Calculations on ordered Sc0.5Al0.5N (P4/mmm) (+1.6% (110) biaxial strain) with DFT (PBEsol) yield a directional harmonic mean hole mass ⟨1/mh*⟩⁻¹ of 0.267 m₀, a strain energy Es of 6.798 meV atom⁻¹ and a half-trace of the in-plane stress tensor (compression negative) of 6.783 GPa.

With DFT-LDA, we obtain for ordered Ga0.5Al0.5N (P3m1) (+2% strain applied along the [0001] axis) a directional harmonic mean hole mass ⟨1/mh*⟩⁻¹ of 0.596 m₀, a strain energy Es of 4.900 meV atom⁻¹ and a longitudinal stress in uniaxial tension (+) or compression (−) of 7.364 GPa.

Calculations on SiO2 (P6222) (-0.75% biaxial strain in the (10-10) plane) with DFT (PBEsol) (remark: doubtful) yield a directional harmonic mean hole mass ⟨1/mh*⟩⁻¹ of 2.441 m₀.

Calculations on ordered In0.5Ga1.5O3 (Cm) (-2% (010) biaxial strain) with DFT (PBE) (remark: doubtful) yield a directional harmonic mean hole mass ⟨1/mh*⟩⁻¹ of 1.303 m₀.

With DFT (PBEsol), we obtain for Pb5S2SeTe2 (R3m) a directional harmonic mean hole mass ⟨1/mh*⟩⁻¹ of 1.099 m₀.

With DFT-LDA, we obtain for Li4Ag3NaS4 (P-43m) a directional harmonic mean hole mass ⟨1/mh*⟩⁻¹ of 0.430 m₀, a shear modulus (VRH average) of 21.62 GPa, a Young's modulus E in the Hill approximation of 57.85 GPa, an elastic stiffness constant C11 of 89.43 GPa and an elastic stiffness constant C12 of 44.61 GPa.

Calculations on HfAl2BaO6 (P4/mmm) (at a pressure of 7.5 GPa) with revTPSS (remark: doubtful) yield a directional harmonic mean hole mass ⟨1/mh*⟩⁻¹ of 1.764 m₀.

Calculations on Al2Ga2InAs5 (Cm) (-2% (001) biaxial strain) with r2SCAN meta-GGA yield a directional harmonic mean hole mass ⟨1/mh*⟩⁻¹ of 0.192 m₀, a strain energy Es of 8.217 meV atom⁻¹ and a half-trace of the in-plane stress tensor (compression negative) of -2.764 GPa.

With DFT (PBE), we obtain for orthorhombic ScLaO3 (-2% (001) biaxial strain) a directional harmonic mean hole mass ⟨1/mh*⟩⁻¹ of 0.985 m₀.

Calculations on AlInCu2O4 (P-3m1) with DFT (PBEsol) (remark: doubtful) yield a directional harmonic mean hole mass ⟨1/mh*⟩⁻¹ of 3.193 m₀.

Calculations on Ge5Si9 (R3m) (+1.5% strain applied along the [0001] axis) with DFT-LDA yield a directional harmonic mean hole mass ⟨1/mh*⟩⁻¹ of 0.154 m₀, a strain energy Es of 2.485 meV atom⁻¹ and a longitudinal stress in uniaxial tension (+) or compression (−) of 2.534 GPa.

Calculations on Na3Li3CdBr8 (C2/m) (-1.5% biaxial strain in the (100) plane) with DFT (PBEsol) (remark: doubtful) yield a directional harmonic mean hole mass ⟨1/mh*⟩⁻¹ of 1.506 m₀.